r2SCAN with independent particles and HSE06's gap, where absorption reaches 1 per μm run on ordered Cs0.5K1.5PdH2 in P4/mmm, gap: HSE06, wavelength: 589, thickness: 500 (remark: by direct transitions alone, 0.42 eV above the indirect gap) finished: photon energy at which absorption reaches 1 per μm = 1.84 eV
r2SCAN with independent particles and HSE06's gap, where absorption reaches 1 per μm run on Si in P6122, gap: HSE06, wavelength: 589, thickness: 500 (remark: by direct transitions alone, 0.68 eV above the indirect gap) finished: photon energy at which absorption reaches 1 per μm = 2.76 eV